Computed values

PBE+D3(BJ) gives a sheet of InOBr [Pmmn] (1 layer) a cleavage energy E_cl of 0.2 J/m^2.

PBEsol gives a Ta atom occupying a Hf lattice site (Ta(Hf)) in TiZrHf2O8 [#111] (1 in 4) a total magnetic moment per cell of 0.999 μB and a maximum local spin moment of 0.378 μB.

PW91 predicts that Ru3Ga4 [C2/m] (under -0.5% of biaxial strain in the (100) plane) has a D(E) averaged from about 0.4 eV below to about 0.4 eV above E_F of 0.718 states/eV per atom.

PBEsol predicts that a sheet of Hf4S4TeSe3 has a ⟨d_NN⟩ of 2.584 Å, a thickness between the outermost atoms of 3.290 Å, a lattice constant a of 7.355 Å, a mean separation ⟨d⟩ between selenium and its 3 closest neighbors of 2.661 Å and a mean separation ⟨d⟩ between tellurium and its 3 closest neighbors of 2.876 Å.

PBE gives ReMo3S8 [#25] a D(E) averaged from about 0.4 eV below to about 0.4 eV above E_F of 0.241 states/eV per atom.

r2SCAN predicts that a neutral S-on-Te antisite (site 1 of 3) in a sheet of BiSb3S3Te3 (20-atom cell, from the pure elements) has a formation energy E_f of -0.1 eV.

WC predicts that a neutral Ge-on-Zn antisite (Ge(Zn)) in a sheet of ZnGeCl6 (32-atom cell, from the pure elements) has a formation energy E_f of 1.2 eV.

SevenNet-l3i5 (machine-learned potential) predicts that ZrHf3Cu2 [#8] (remark: doubtful: it relaxed to a cell whose proportions differ from the given one's by over 8%) has a Hill-averaged shear modulus G_H of 21.68 GPa, a VRH Young's modulus of 60.56 GPa, a maximum zone-centre vibrational frequency of the computational cell of 190.0 cm-1 and a formation energy referenced to the C2/m phases of CuZr2 and CuHf2 of 4.491 meV atom⁻¹.

PBEsol gives an orthorhombic PtSi(001) slab (8.9 Å film) a surface energy γ of 1.7 J/m^2.

PBEsol gives the (100) surface of Cs2CuNbSe4 [Fddd] (7.1 Å film) a surface energy γ of 0.9 J/m^2.

WC gives a sheet of TiPtSe3Te (remark: doubtful: it includes the strain energy of another functional's geometry) an enthalpy of formation of -0.6 eV atom⁻¹.

In the lab, bulk GaAs (F-43m) shows a band gap of 1.43 eV (bulk). HSE06@PBE predicts that the (110) surface of zinc-blende GaAs [F-43m] (6.1 Å film) has a computed band gap E_g of 1.0 eV.

LDA predicts that Al2InN3 [#36] has a lattice constant a of 3.199 Å, a b-axis lattice constant of 16.80 Å and a cell parameter along the c axis of 5.225 Å.

PBE predicts that a neutral missing N atom (v(N)) (site 1 of 8) in SnGeSi4N8 [#6] (28-atom cell) has an average outward relaxation of the first-neighbor shell around the defect of -0.105 Å and a maximum change in position of a host atom of 0.605 Å.

Measurements on CdO (monteponite, Fm-3m) find a formation enthalpy of -61.5 kcal/mol (298 K). RPBE gives zinc-blende CdO (remark: doubtful: it includes the strain energy of another functional's geometry) an enthalpy of formation of -0.9 eV atom⁻¹.

PBEsol predicts that a neutral missing Ga atom (v(Ga)) (next to 1 As and 3 Sb) in AlGa3As2Sb2 [#156] (32-atom cell) (remark: doubtful) has a D(E) averaged from about 0.4 eV below to about 0.4 eV above E_F of 0.196 states/eV per atom.